1. GdOH [R-3m]: GAM (remark: without LO-TO splitting) ω_max(Γ) 989 cm⁻¹